Ta₄Nb₂C₅ (C2/m), Cl_C center (site 3 of 3), 6.67% Cl-doped by DFT (LDA) => density of states within about 0.4 eV of the Fermi level 0.342 states/eV per atom
orthorhombic perovskite KNbO₃, Ca_K center, substituted fraction x = 1/6 by r2SCAN-L (remark: doubtful: it includes the strain energy of another functional's geometry) => substitution energy -1.78 eV
La₄BiTe₇ (P4̄m2), neutral Bi_Te center (site 4 of 5), supercell size: 24 atoms, reference: pure elements by N12 (remark: doubtful: it includes the strain energy of another functional's geometry) => formation energy 1.78 eV
Ta2RuFe3 (P63/mmc), (10-10) surface, 8.2 Å film by HSE12 (remark: doubtful: it includes the strain energy of another functional's geometry) => surface energy 2.46 J/m²
In3Ga2P5 (I-4m2) by hybrid DFT (HSE06) => formation energy -0.37 eV per atom
Bi(0001) (P6₃/mmc), thickness t = 10.4 Å by PBEsol+D3(BJ) => work function 3.84 eV; vs measured: Bi (R-3m): work function 4.22 eV (relatively uncertain, photoemission)
Mg2WPd9 (P4/mmm), neutral W-on-Mg antisite, 48-atom cell, from the pure elements by hybrid DFT (HSE06) (remark: doubtful: it includes the strain energy of another functional's geometry) => formation energy 1.35 eV
PdSnSe2 (R-3m), (11-20) surface, 7.9 Å film by SCAN+rVV10 => work function 4.63 eV
MoPd₁₂Sn₃ (P4/mmm), Sb_Sn center (site 1 of 2), substituted fraction x = 1/6 by DFT-PBEsol => substitution energy 0.70 eV
MgZn₂Se₂Te (P3m1), neutral V_Te center (next to 3 Mg and 1 Zn), 48-atom supercell by hybrid DFT (HSE06) => mean outward shift of the defect site's first shell of neighbours -0.231 Å, largest shift of a host atom 0.498 Å
Ga₃Al₂P₂Sb₃ (R3m), neutral Ga_Al center (next to 3 P and 1 Sb), supercell size: 30 atoms, reference: pure elements by hybrid DFT (HSE06) (remark: doubtful: it includes the strain energy of another functional's geometry) => formation energy 0.37 eV
MgFeAlO₄ (Imma), neutral V_Mg center, 28-atom supercell by GW (G0W0 from r2SCAN) => calculated widest gap near the Fermi level 1.460 eV, calculated gap between filled and empty levels 1.341 eV
RuOsPO₅ (C2/c) by DFT (r2SCAN) => mean distance from Os to its 6 nearest neighbours 2.091 Å, mean distance from Ru to its 6 nearest neighbours 2.100 Å
SnTeS₄, Ta_Sn center in a sheet, substituted fraction x = 1/12 by HISS => calculated gap between filled and empty levels 0.944 eV, net spin moment of the cell 1 μB, largest spin moment on one atom 0.398 μB
Ba3Mg2As4 (C2/m), (010) surface, 9.1 Å film by DFT-PBEsol => ionization energy 2.98 eV
HfSnS₂Te₂ (P3̄m1), neutral Sn_Te center, 24-atom supercell by rVV10 => density of states within about 0.4 eV of the Fermi level 0.483 states/eV per atom